Simulation summary

[DFT (r2SCAN)] MgAs2 in I4122 (remark: without LO-TO splitting): top zone-centre optical mode = 288 cm⁻¹
[DFT (r2SCAN)] MgZnGa in F-43m: calculated bandgap = 0.00 eV